formula; symmetry; theory; 450 nm reflectance [%]; 550 nm reflectance [%]; 633 nm reflectance [%]; 650 nm reflectance [%]
monoclinic Mg2Pd4Ag3; C2/m, #12; r2SCAN; 52; 58; 61; 62
tetragonal WCrPt6; P4/mmm, #123; r2SCAN; 63; 60; 60; 60
tetragonal TiGeSe; P4/nmm, #129; r2SCAN; 51; 50; 51; 50
monoclinic In5Ga2Sn4; C2/m, #12; r2SCAN; 86; 85; 85; 85
Mn2NiPd5; I4/mmm; r2SCAN; 62; 57; 53; 53
cubic TiVRuSn; F-43m, #216; r2SCAN; 59; 57; 54; 54
Sr2Ni3PtSb4; P-4m2; r2SCAN; 35; 40; 48; 50
Sr2RhCu3; Fmmm; r2SCAN; 52; 46; 46; 47
LaPtGa; P63/mmc; r2SCAN; 33; 43; 60; 62
Sr4SnBi; P4/mmm; r2SCAN; 38; 32; 31; 30
orthorhombic HfCu6Zn5; Cmmm, #65; r2SCAN; 62; 64; 64; 64
Pd7AuSb2; I4/mmm; r2SCAN; 51; 57; 60; 60